First-principles data

TiGeC₂ [P6₃mc] | PBEsol (remark: doubtful) | electron effective mass: 0.45 m_e
NbNi₉Zn₂ [P4/mmm] | PBE | calculated band gap: 0.00 eV